{"formula": "bare (110)-oriented tantalum surface", "case": "ordered monolayer of the phosphonic acid C18H39O3P (R-PO(OH)2 → RPO3* + H2, R = octadecyl), 2-molecule cell, 3.72 molecules/nm²", "xc": "rev-vdW-DF2", "remark": "this kind of calculation missed its lab check; such changes were mostly too negative", "work function difference (coated minus uncoated) [eV]": -2.66}
{"formula": "TiO2(101) (anatase, clean surface)", "case": "ordered monolayer of the carboxylic acid C7HF5O2 (R-COOH → RCOO* + H*, R = pentafluorophenyl, H* on a surface anion), 2-molecule cell, 3.45 molecules/nm²", "xc": "r2SCAN+rVV10 on rev-vdW-DF2 geometries", "remark": "this kind of calculation missed its lab check; such changes were mostly too negative", "work function shift ΔΦ on coating (vacuum-level step, excluding band bending) [eV]": 0.00}
{"formula": "bare (111)-oriented silver surface", "case": "ordered monolayer of the thiol C11H22S (R-SH → RS* + ½ H2, R = undec-10-enyl), 2-molecule cell, 3.97 molecules/nm²", "xc": "r2SCAN+rVV10 on rev-vdW-DF2 geometries", "remark": "this kind of calculation missed its lab check; without the metal adatoms that real thiolates bind; such changes were mostly too negative", "work function difference (coated minus uncoated) [eV]": -0.37}
{"formula": "bare (111)-oriented aluminum surface", "case": "ordered monolayer of the alkyne C20H38 (R-C≡CH → RCC* + ½ H2, R = octadecyl), 2-molecule cell, 4.15 molecules/nm²", "xc": "BEEF-vdW on rev-vdW-DF2 geometries", "remark": "this kind of calculation missed its lab check; such changes were mostly too negative; a thicker slab binds a little more weakly", "work function difference (coated minus uncoated) [eV]": -0.96}
{"formula": "bare (111)-oriented iridium surface", "case": "ordered monolayer of the thiol C11H25NS (R-SH → RS* + ½ H2, R = 11-aminoundecyl), 1-molecule cell, 3.93 molecules/nm²", "xc": "r2SCAN+rVV10 on rev-vdW-DF2 geometries", "remark": "this kind of calculation missed its lab check; such changes were mostly too negative", "work function difference (coated minus uncoated) [eV]": -2.94}
{"formula": "clean ZrN(100) surface", "case": "ordered monolayer of the thiol C6H6S (R-SH → RS* + ½ H2, R = phenyl), 2-molecule cell, 3.82 molecules/nm²", "xc": "r2SCAN+rVV10 on rev-vdW-DF2 geometries", "remark": "this kind of calculation missed its lab check; such changes were mostly too negative", "work function difference (coated minus uncoated) [eV]": 1.13}
{"formula": "rutile GeO2, clean (110) surface", "case": "ordered monolayer of the sulfonic acid C18H38O3S (R-SO3H → RSO3* + H*, R = octadecyl, H* on a surface anion), 1-molecule cell, 2.8 molecules/nm²", "xc": "optB88-vdW on rev-vdW-DF2 geometries", "remark": "this kind of calculation missed its lab check; sensitive to the slab's thickness; such changes were mostly too negative", "work function shift ΔΦ on coating (vacuum-level step, excluding band bending) [eV]": -1.91}
{"formula": "bare tetragonal SrTiO3(001), TiO2-ended", "case": "ordered monolayer of the alcohol C10H5F17O (R-OH → RO* + H*, R = 1H,1H,2H,2H-perfluorodecyl, H* on a surface anion), 2-molecule cell, 2.2 molecules/nm²", "xc": "r2SCAN+rVV10 on rev-vdW-DF2 geometries", "remark": "this kind of calculation missed its lab check; such changes were mostly too negative", "work function shift ΔΦ on coating (vacuum-level step, excluding band bending) [eV]": 0.16}
{"formula": "bare (111)-oriented gold surface", "case": "ordered monolayer of the phosphonic acid C6H2F5O3P (R-PO(OH)2 → RPO3H* + ½ H2, R = pentafluorophenyl), 2-molecule cell, 3.43 molecules/nm²", "xc": "BEEF-vdW on rev-vdW-DF2 geometries", "remark": "this kind of calculation missed its lab check; such changes were mostly too negative; without the herringbone reconstruction", "work function difference (coated minus uncoated) [eV]": 0.92}
{"formula": "clean MgO(100) surface", "case": "ordered monolayer of the phosphonic acid C8H19O3P (R-PO(OH)2 → RPO3H* + H*, R = octyl, H* on a surface anion), 2-molecule cell, 4.55 molecules/nm²", "xc": "BEEF-vdW on rev-vdW-DF2 geometries", "remark": "this kind of calculation missed its lab check; such changes were mostly too negative; protons moved, so the layer isn't quite the equation's product; the molecules pull a cation off the surface, and may etch it", "work function shift ΔΦ on coating (vacuum-level step, excluding band bending) [eV]": 0.19}
{"formula": "Ge(111):H (1 H per topmost Ge)", "case": "ordered monolayer of the alkyne C12H5F17 (Ge-H* + R-C≡CH → Ge-CH=CHR*, R = 1H,1H,2H,2H-perfluorodecyl), 2-molecule cell, 2.89 molecules/nm²", "xc": "r2SCAN+rVV10 on rev-vdW-DF2 geometries", "remark": "this kind of calculation missed its lab check; such changes were mostly too negative", "work function shift ΔΦ on coating (vacuum-level step, excluding band bending) [eV]": 0.92}
{"formula": "clean α-Al2O3(1-102) surface", "case": "ordered monolayer of the amine C10H6F17N (R-NH2 → RNH2*, R = 1H,1H,2H,2H-perfluorodecyl), 3-molecule cell, 3.08 molecules/nm²", "xc": "rev-vdW-DF2", "remark": "this kind of calculation missed its lab check; such changes were mostly too negative", "work function shift ΔΦ on coating (vacuum-level step, excluding band bending) [eV]": -1.04}
{"formula": "bare (111)-oriented platinum surface", "case": "ordered monolayer of the phosphonic acid C8H19O3P (R-PO(OH)2 → RPO3H* + ½ H2, R = octyl), 1-molecule cell, 3.75 molecules/nm²", "xc": "r2SCAN+rVV10 on rev-vdW-DF2 geometries", "remark": "this kind of calculation missed its lab check; such changes were mostly too negative", "work function difference (coated minus uncoated) [eV]": -1.76}
{"formula": "bare θ-TaN(0001), ending in Ta", "case": "ordered monolayer of the amine C6H7N (R-NH2 → RNH2*, R = phenyl), 1-molecule cell, 3.36 molecules/nm²", "xc": "BEEF-vdW on rev-vdW-DF2 geometries", "remark": "this kind of calculation missed its lab check; such changes were mostly too negative; a ring has leant over, and binds through its carbons", "work function difference (coated minus uncoated) [eV]": -2.46}
{"formula": "bare NiAl(110)", "case": "ordered monolayer of the phosphonic acid C11H23O3P (R-PO(OH)2 → RPO3H* + ½ H2, R = undec-10-enyl), 3.46 molecules per nm², 2 per cell", "xc": "optB88-vdW on rev-vdW-DF2 geometries", "remark": "this kind of calculation missed its lab check; such changes were mostly too negative; noisy by about 0.05 eV", "work function difference (coated minus uncoated) [eV]": -1.44}
{"formula": "bare (110)-oriented tungsten surface", "case": "ordered monolayer of the phosphonic acid C7H9O3P (R-PO(OH)2 → RPO3H* + ½ H2, R = benzyl), 2-molecule cell, 4.04 molecules/nm²", "xc": "rev-vdW-DF2", "remark": "this kind of calculation missed its lab check; such changes were mostly too negative", "work function difference (coated minus uncoated) [eV]": -2.46}
{"formula": "bare Co(0001)", "case": "ordered monolayer of the phosphonic acid C10H6F17O3P (R-PO(OH)2 → RPO3H* + ½ H2, R = 1H,1H,2H,2H-perfluorodecyl), 2.72 molecules per nm², 1 per cell", "xc": "BEEF-vdW on rev-vdW-DF2 geometries", "remark": "this kind of calculation missed its lab check; such changes were mostly too negative", "work function difference (coated minus uncoated) [eV]": -0.62}
{"formula": "bare (10-10)-oriented ruthenium surface", "case": "ordered monolayer of the carboxylic acid C13H26O2 (R-COOH → RCOO* + ½ H2, R = dodecyl), 1-molecule cell, 4.36 molecules/nm²", "xc": "optB88-vdW on rev-vdW-DF2 geometries", "remark": "this kind of calculation missed its lab check; such changes were mostly too negative; noisy by about 0.05 eV", "work function difference (coated minus uncoated) [eV]": -1.37}
{"formula": "rutile SnO2, clean (110) surface", "case": "ordered monolayer of the thiol C6H5F9S (R-SH → RS* + H*, R = 1H,1H,2H,2H-perfluorohexyl, H* on a surface anion), 2-molecule cell, 1.86 molecules/nm²", "xc": "rev-vdW-DF2", "remark": "this kind of calculation missed its lab check; sensitive to the slab's thickness; such changes were mostly too negative", "work function shift ΔΦ on coating (vacuum-level step, excluding band bending) [eV]": -0.57}
{"formula": "Si(111), with one OH on each top Si atom", "case": "ordered monolayer of the aminosilane C10H17NSi (O-H* + R-SiMe2(NMe2) → O-SiMe2R* + HNMe2, R = phenyl), 2-molecule cell, 2.61 molecules/nm²", "xc": "rev-vdW-DF2", "remark": "this kind of calculation missed its lab check; such changes were mostly too negative", "work function shift ΔΦ on coating (vacuum-level step, excluding band bending) [eV]": -0.11}
{"formula": "uncovered (10-10) surface of hexagonal wurtzite-type ZnO", "case": "ordered monolayer of the phosphonic acid C2H7O3P (R-PO(OH)2 → RPO3H* + H*, R = ethyl, H* on a surface anion), 1-molecule cell, 2.98 molecules/nm²", "xc": "BEEF-vdW on rev-vdW-DF2 geometries", "remark": "this kind of calculation missed its lab check; such changes were mostly too negative", "work function shift ΔΦ on coating (vacuum-level step, excluding band bending) [eV]": -0.47}
{"formula": "bare (100)-oriented copper surface", "case": "ordered monolayer of the carboxylic acid C7H5F9O2 (R-COOH → RCOO* + ½ H2, R = 1H,1H,2H,2H-perfluorohexyl), 1-molecule cell, 3.16 molecules/nm²", "xc": "rev-vdW-DF2", "remark": "this kind of calculation missed its lab check; such changes were mostly too negative", "work function difference (coated minus uncoated) [eV]": 0.66}
{"formula": "bare (001) face of tetragonal W2N adopting the β-Mo2N structure", "case": "ordered monolayer of the thiol C18H38S (R-SH → RS* + ½ H2, R = octadecyl), 1-molecule cell, 5.46 molecules/nm²", "xc": "BEEF-vdW on rev-vdW-DF2 geometries", "remark": "this kind of calculation missed its lab check; such changes were mostly too negative", "work function difference (coated minus uncoated) [eV]": -0.76}
{"formula": "clean TiC(100) surface", "case": "ordered monolayer of the phosphonic acid C4H11O3P (R-PO(OH)2 → RPO3H* + ½ H2, R = butyl), 2-molecule cell, 4.29 molecules/nm²", "xc": "optB88-vdW on rev-vdW-DF2 geometries", "remark": "this kind of calculation missed its lab check; such changes were mostly too negative; noisy by about 0.05 eV", "work function difference (coated minus uncoated) [eV]": -0.20}
{"formula": "uncovered β-Ga2O3 (010) surface", "case": "ordered monolayer of the phosphonic acid C10H6F17O3P (R-PO(OH)2 → RPO3H* + H*, R = 1H,1H,2H,2H-perfluorodecyl, H* on a surface anion), 1-molecule cell, 1.46 molecules/nm²", "xc": "rev-vdW-DF2", "remark": "this kind of calculation missed its lab check; such changes were mostly too negative; protons moved, so the layer isn't quite the equation's product", "work function shift ΔΦ on coating (vacuum-level step, excluding band bending) [eV]": -0.33}
{"formula": "bare Rh(111)", "case": "ordered monolayer of the alkyne C10H18 (R-C≡CH → RCC* + ½ H2, R = octyl), 5.36 molecules per nm², 1 per cell", "xc": "BEEF-vdW on rev-vdW-DF2 geometries", "remark": "this kind of calculation missed its lab check; such changes were mostly too negative", "work function difference (coated minus uncoated) [eV]": -1.39}
{"formula": "bare Ti(0001)", "case": "ordered monolayer of the thiol C6H6S (R-SH → RS* + ½ H2, R = phenyl), 4.49 molecules per nm², 2 per cell", "xc": "r2SCAN+rVV10 on rev-vdW-DF2 geometries", "remark": "this kind of calculation missed its lab check; r2SCAN+rVV10's magnetism here may be an artefact; such changes were mostly too negative; a ring has leant over, and binds through its carbons; without spin, though the layer may be magnetic", "work function difference (coated minus uncoated) [eV]": -1.98}
{"formula": "bare RuAl(110)", "case": "ordered monolayer of the thiol C11H24OS (R-SH → RS* + ½ H2, R = 11-hydroxyundecyl), 3.99 molecules per nm², 1 per cell", "xc": "optB88-vdW on rev-vdW-DF2 geometries", "remark": "this kind of calculation missed its lab check; r2SCAN+rVV10's magnetism here may be an artefact; such changes were mostly too negative; noisy by about 0.05 eV", "work function difference (coated minus uncoated) [eV]": -1.14}
{"formula": "bare (110)-oriented niobium surface", "case": "ordered monolayer of the carboxylic acid C19H38O2 (R-COOH → RCOO* + ½ H2, R = octadecyl), 1-molecule cell, 4.34 molecules/nm²", "xc": "r2SCAN+rVV10 on rev-vdW-DF2 geometries", "remark": "this kind of calculation missed its lab check; such changes were mostly too negative; a carboxylate has bent over, and binds through its carbon too", "work function difference (coated minus uncoated) [eV]": -1.37}
{"formula": "clean AlN(10-10) surface", "case": "ordered monolayer of the phosphonic acid C6H7O3P (R-PO(OH)2 → RPO3H* + H*, R = phenyl, H* on a surface anion), 2-molecule cell, 4.32 molecules/nm²", "xc": "optB88-vdW on rev-vdW-DF2 geometries", "remark": "this kind of calculation missed its lab check; such changes were mostly too negative; protons moved, so the layer isn't quite the equation's product; the molecules pull a cation off the surface, and may etch it", "work function shift ΔΦ on coating (vacuum-level step, excluding band bending) [eV]": -0.31}
{"formula": "bare Ni(111)", "case": "ordered monolayer of the amine C10H6F17N (R-NH2 → RNH2*, R = 1H,1H,2H,2H-perfluorodecyl), 3.21 molecules per nm², 1 per cell", "xc": "optB88-vdW on rev-vdW-DF2 geometries", "remark": "this kind of calculation missed its lab check; such changes were mostly too negative; noisy by about 0.05 eV", "work function difference (coated minus uncoated) [eV]": -1.40}
{"formula": "bare RuO2(110)", "case": "ordered monolayer of the sulfonic acid C4H10O3S (R-SO3H → RSO3* + H*, R = butyl, H* on a surface anion), 3.4 molecules per nm², 2 per cell", "xc": "optB88-vdW on rev-vdW-DF2 geometries", "remark": "this kind of calculation missed its lab check; r2SCAN+rVV10's magnetism here may be an artefact; such changes were mostly too negative; noisy by about 0.05 eV; without spin, though the layer may be magnetic", "work function difference (coated minus uncoated) [eV]": 0.04}